We ran LDA on an aluminum antimonide(001) slab (P42/mnm) (10.9 Å thick layer) and found that its electron affinity χ is 4.28 eV. As measured, AlSb (cubic, F-43m) has an electron affinity of 3.6 eV.
We ran GAM on the (001) surface of KLiO (Cmce) (12.8 Å film) and found that its electron affinity χ is 2.34 eV.
We ran rev-vdW-DF2 on a 2D slab of Hf3S3Se2Te (Cm) (1 ML) (remark: doubtful) and found that its electron affinity χ is 5.10 eV.
We ran WC on a lithium lutetium fluoride(001) slab (I41/a) (10.5 Å thick layer) and found that its electron affinity χ is 1.78 eV.
We ran HSE06 on a Ga3Al2P3Sb2(100) slab (Imm2) (8.1 Å thick layer) and found that its electron affinity χ is 3.93 eV.
We ran r²SCAN on the (100) surface of GaB4As5 (Imm2) (6.9 Å film) and found that its electron affinity χ is 4.63 eV.
We ran WC on a strontium metavanadate(110) slab (C2/m) (13.4 Å thick layer) and found that its electron affinity χ is 4.15 eV.
We ran PBEsol on a RbKMgH4(100) slab (I4mm) (6.1 Å thick layer) and found that its electron affinity χ is 1.07 eV.